Simulation summary

HSE06 run on HZO (space group Pc), W_Hf-La_Hf, ordered phase of the alloy, minimum-energy defect configuration at each q (remark: the supercell may bias an open shell's anisotropy; it may have changed its form; not checked against measurements) finished: E_form(ε_biax = +2%) − E_form(ε_biax = 0), (001) plane, q = 0 = -421 meV